First-principles data

Task: estimate the r2SCAN result for a substitutional Y atom (Y_C) in cubic diamond (C) (lowest formation energy configuration for each q).
Answer: lowest principal elastic dipole moment at charge 0 (positive sign: defect expands the lattice) 34.8 eV, median of the three elastic dipole tensor eigenvalues for the defect with charge 0 (positive when the crystal tends to expand) 47.3 eV and elastic dipole tensor, max. principal value (q = 0, > 0 for expansion) 64.8 eV

Task: estimate the HSE06 result for the La–vacancy complex (La_Al–V_Al) in wurtzite AlN (lowest-energy structure on the migration pathway) (remark: not checked against measurements).
Answer: lowest eigenvalue of the elastic dipole tensor in charge state -3, with the Fermi level at the VBM (positive for lattice expansion) 0.0 eV, middle principal elastic dipole moment at charge -3, Fermi level at VBM (sign convention: positive expands the crystal) 40.4 eV and most positive principal value of the elastic dipole tensor for charge state -3, Fermi level pinned at the VBM (positive for an expansive defect) 44.0 eV

Q: What does HSE06 give for the C–C complex (C_O–C_O) in polar orthorhombic HfO2 in Pca21 (lowest formation energy configuration for each q) (remark: not checked against measurements)?
A: The lowest principal elastic dipole moment at charge 0 (positive sign: defect expands the lattice) is -5.3 eV, the median of the three elastic dipole tensor eigenvalues for the defect with charge 0 (positive when the crystal tends to expand) is 10.6 eV and the elastic dipole tensor, max. principal value (q = 0, > 0 for expansion) is 23.4 eV.

Q: What does HSE06 give for Mg on La's site next to a vacancy of La in hexagonal La2O3 in P-3m1 (in the lowest form on its migration path) (remark: the pair may not be bound; a rival form or path lies close; not checked against measurements)?
A: The lowest eigenvalue of the elastic dipole tensor in charge state -4, with the Fermi level at the VBM (positive for lattice expansion) is 1.6 eV, the middle principal elastic dipole moment at charge -4, Fermi level at VBM (sign convention: positive expands the crystal) is 5.5 eV and the most positive principal value of the elastic dipole tensor for charge state -4, Fermi level pinned at the VBM (positive for an expansive defect) is 6.0 eV.

Q: What does HSE06 give for the N–W complex (N_O–W_In) in InGaZnO4 in P2/m (ordered-cation model, ground-state structure for each q) (remark: the supercell may bias an open shell's anisotropy; not checked against measurements)?
A: The lowest eigenvalue of the elastic dipole tensor in charge state +1, with the Fermi level at the VBM (positive for lattice expansion) is -4.0 eV, the middle principal elastic dipole moment at charge +1, Fermi level at VBM (sign convention: positive expands the crystal) is -3.9 eV and the most positive principal value of the elastic dipole tensor for charge state +1, Fermi level pinned at the VBM (positive for an expansive defect) is 5.0 eV.

Task: estimate the DD-r2SCAN result for C on B's site next to a vacancy of N in BN in F-43m (in its lowest form at each charge) (remark: the pair may not be bound; not checked against measurements).
Answer: lowest eigenvalue of the elastic dipole tensor in charge state +2, with the Fermi level at the VBM (positive for lattice expansion) -2.2 eV, middle principal elastic dipole moment at charge +2, Fermi level at VBM (sign convention: positive expands the crystal) 0.2 eV and most positive principal value of the elastic dipole tensor for charge state +2, Fermi level pinned at the VBM (positive for an expansive defect) 0.2 eV

Task: estimate the HSE06 result for a Pt interstitial defect (Pt_i) in beta-SiC (lowest-energy structure on the migration pathway) (remark: not checked against measurements).
Answer: lowest principal elastic dipole moment at charge 0 (positive sign: defect expands the lattice) 19.8 eV, median of the three elastic dipole tensor eigenvalues for the defect with charge 0 (positive when the crystal tends to expand) 26.1 eV and elastic dipole tensor, max. principal value (q = 0, > 0 for expansion) 45.1 eV

Task: estimate the HSE06 result for a Sb-on-Ga substitution (Sb_Ga) in beta-Ga2O3 in C2/m (lowest formation energy configuration for each q) (remark: not checked against measurements).
Answer: lowest eigenvalue of the elastic dipole tensor in charge state +2, with the Fermi level at the VBM (positive for lattice expansion) 4.2 eV, middle principal elastic dipole moment at charge +2, Fermi level at VBM (sign convention: positive expands the crystal) 7.5 eV and most positive principal value of the elastic dipole tensor for charge state +2, Fermi level pinned at the VBM (positive for an expansive defect) 7.9 eV

Task: estimate the r2SCAN result for a Cr interstitial defect (Cr_i) in ordered Hf0.5Zr0.5O2 in Pc (ordered alloy, lowest-energy configuration along the migration path) (remark: a rival form or path lies close; the supercell may bias an open shell's anisotropy; not checked against measurements).
Answer: lowest principal elastic dipole moment at charge 0 (positive sign: defect expands the lattice) 13.4 eV, median of the three elastic dipole tensor eigenvalues for the defect with charge 0 (positive when the crystal tends to expand) 15.1 eV and elastic dipole tensor, max. principal value (q = 0, > 0 for expansion) 17.3 eV

Q: What does r2SCAN give for the N–Cu complex (N_O–Cu_i) in alpha-quartz SiO2 (lowest formation energy configuration for each q) (remark: the supercell may bias an open shell's anisotropy; not checked against measurements)?
A: The lowest eigenvalue of the elastic dipole tensor in charge state +2, with the Fermi level at the VBM (positive for lattice expansion) is -1.6 eV, the middle principal elastic dipole moment at charge +2, Fermi level at VBM (sign convention: positive expands the crystal) is 2.0 eV and the most positive principal value of the elastic dipole tensor for charge state +2, Fermi level pinned at the VBM (positive for an expansive defect) is 3.4 eV.

Q: What does r2SCAN give for an aluminum–oxygen divacancy (V_Al–V_O) in θ-Al2O3 in C2/m (lowest formation energy configuration for each q) (remark: the supercell may bias an open shell's anisotropy; not checked against measurements)?
A: The lowest eigenvalue of the elastic dipole tensor in charge state +1, with the Fermi level at the VBM (positive for lattice expansion) is -6.5 eV, the middle principal elastic dipole moment at charge +1, Fermi level at VBM (sign convention: positive expands the crystal) is -2.1 eV and the most positive principal value of the elastic dipole tensor for charge state +1, Fermi level pinned at the VBM (positive for an expansive defect) is 2.7 eV.

Q: What does HSE06 give for the C–vacancy complex (C_Si–V_N) in beta-Si3N4 in P63/m (lowest formation energy configuration for each q) (remark: not checked against measurements)?
A: The lowest eigenvalue of the elastic dipole tensor in charge state +3, with the Fermi level at the VBM (positive for lattice expansion) is -20.9 eV, the middle principal elastic dipole moment at charge +3, Fermi level at VBM (sign convention: positive expands the crystal) is -0.4 eV and the most positive principal value of the elastic dipole tensor for charge state +3, Fermi level pinned at the VBM (positive for an expansive defect) is 10.9 eV.

Q: What does RPBE give for Ag on Ru's site in hcp Ru in P63/mmc (remark: the same calculation in PBEsol missed its lab check)?
A: The lowest principal elastic dipole moment (positive sign: defect expands the lattice) is 5.6 eV, the middle principal value of the elastic dipole tensor P_ij (positive = expands the crystal) is 5.6 eV and the largest principal value of the elastic dipole tensor (positive for lattice expansion) is 8.1 eV.

Q: What does r2SCAN give for the O–H complex (O_F–H_i) in fluorite CaF2 (lowest formation energy configuration for each q) (remark: the supercell may bias an open shell's anisotropy; not checked against measurements)?
A: The lowest eigenvalue of the elastic dipole tensor in charge state +1, with the Fermi level at the VBM (positive for lattice expansion) is 0.6 eV, the middle principal elastic dipole moment at charge +1, Fermi level at VBM (sign convention: positive expands the crystal) is 3.5 eV and the most positive principal value of the elastic dipole tensor for charge state +1, Fermi level pinned at the VBM (positive for an expansive defect) is 8.0 eV.

Task: estimate the r2SCAN result for a Ru interstitial defect (Ru_i) in hexagonal GaN (lowest formation energy configuration for each q) (remark: the spin is unsure; not checked against measurements).
Answer: lowest principal elastic dipole moment at charge 0 (positive sign: defect expands the lattice) 23.2 eV, median of the three elastic dipole tensor eigenvalues for the defect with charge 0 (positive when the crystal tends to expand) 23.8 eV and elastic dipole tensor, max. principal value (q = 0, > 0 for expansion) 32.1 eV

Q: What does r2SCAN give for the Au–vacancy complex (Au_Ti–V_Ti) in C54 TiSi2 (lowest-energy structure on the migration pathway) (remark: a rival form or path lies close; not checked against measurements)?
A: The lowest principal elastic dipole moment (positive sign: defect expands the lattice) is -5.9 eV, the middle principal value of the elastic dipole tensor P_ij (positive = expands the crystal) is -0.5 eV and the largest principal value of the elastic dipole tensor (positive for lattice expansion) is 5.3 eV.